When the reaction [CH3S]* + Ru(tmm)(CO)3 → [CH3S]Ru(tmm)(CO)2* + CO (Ru(tmm)(CO)3 = tricarbonyl(trimethylenemethane)ruthenium) at a full inhibitor layer of methanethiol (bound by MeSH → CH3S* + ½ H2; 6.3 per nm²) on clean Ru(0001) surface (in-plane cell area 1.57 nm²) is calculated with r2SCAN+rVV10 (remark: an unconfirmed saddle), the Bader charge of the reacting S atom at the transition state is -0.33 e, the Bader charge of the reacting Ru atom at the transition state is 0.84 e and the Bader charge of the reacting C atom at the transition state is 1.13 e. We ran r2SCAN+rVV10 on the reaction BuSH → SBu* + H* (by S-H scission; BuSH = butanethiol) on clean Ir(111) surface (in-plane cell area 1.02 nm²) and found that its Bader charge of the reacting S atom at the transition state is -0.04 e and its Bader charge of the reacting H atom at the transition state is 0.06 e. When the reaction CH3S* + H2O → MeSH + OH* at a full inhibitor layer of methanethiol (bound by MeSH → CH3S* + ½ H2; 6.1 per nm²) on clean Cu(111) surface (in-plane cell area 1.48 nm²) is calculated with r2SCAN+rVV10, the Bader charge of the reacting S atom at the transition state is -0.28 e, the Bader charge of the reacting O atom at the transition state is -1.19 e and the Bader charge of the reacting H atom at the transition state is 0.34 e. We ran r2SCAN+rVV10 on the reaction [C2H5S]* + Mo(CO)6 → [C2H5S]Mo(CO)5* + CO at a full inhibitor layer of ethanethiol (bound by EtSH + OH* → C2H5S* + H2O; 4.5 per nm²), less one molecule per cell, on amorphous Al2O3 with 7.2 OH/nm² (in-plane cell area 1.11 nm²) (remark: one patch of a glass that a learned potential made; the slab has a lower form) and found that its Bader charge of the reacting S atom at the transition state is -0.80 e, its Bader charge of the reacting Mo atom at the transition state is 1.43 e and its Bader charge of the reacting C atom at the transition state is 1.14 e. When the reaction [C4H9S]* + HfCp2Me2 → Me* + [C4H9S]Hf(C5H5)2Me (HfCp2Me2 = bis(cyclopentadienyl)dimethylhafnium) at a full inhibitor layer of butanethiol (bound by BuSH + OH* → C4H9S* + H2O; 3.3 per nm²) on amorphous HfO2 with 6.7 OH/nm² (in-plane cell area 1.19 nm²) is calculated with r2SCAN+rVV10 (remark: an unconfirmed saddle; one patch of a glass that a learned potential made), the Bader charge of the reacting S atom at the transition state is -0.64 e and the Bader charge of the reacting C atom at the transition state is -0.60 e. When the etch step SF6(g) → F (on 1 Al) + SF5 (on 2 Ru), where the SF5 is held only through its F, with no bond from its S to the surface (SF6 breaking its S-F bond) on bare (110) facet of RuAl (1.00 nm² slab cell) is calculated with r2SCAN+rVV10 (remark: r2SCAN+rVV10's magnetism here may be an artefact), the Bader charge of the reacting S atom at the transition state is 3.38 e and the Bader charge of the reacting F atom at the transition state is -0.65 e.